Computed values

| Formula | Symmetry | Method | Electronic permittivity by r2SCAN | measured |
|---|---|---|---|---|
| I2Li4Te | R-3m | r²SCAN | 3.56 | - |
| 2H-I2Pb | P-3m1 | r²SCAN | 5.72 | electronic permittivity 6.1 (2H, in the basal plane) |
| RbAlMo2O8 (rubidium aluminum molybdenum oxide) | C2/m | r²SCAN | 2.82 | - |
| CuTcO4 | I-4 | r²SCAN | 6.78 | - |
| sulvanite-type Cu3Se4Ta | - | r²SCAN | 6.58 | - |
| NaVO2(OH)2 | Pbcn | r²SCAN | 2.69 | - |
| Li3AgCl4 (lithium silver chloride) | P-43m | r²SCAN | 2.66 | - |
| ZrSiO4 | I41/amd | r²SCAN | 3.87 | electronic permittivity 3.84 (zircon, above 10^12 Hz) |
| monoclinic AlGaO3 | - | r²SCAN | 3.34 | - |
| LiSiBO4 | I-4 | r²SCAN | 2.61 | - |
| BiBr6Sb | R3 | r²SCAN | 4.90 | - |
| O4Pr4Se3 | Amm2 | r²SCAN | 6.91 | - |
| MgPdF6 (magnesium palladium fluoride) | R-3 | r²SCAN | 2.81 | - |
| Mo3O2S6 | P321 | r²SCAN | 9.78 | - |
| LiCuO2 (lithium copper oxide) | C2/m | r²SCAN | 6.62 | - |
| TlTeF5 | P21/m | r²SCAN | 2.61 | - |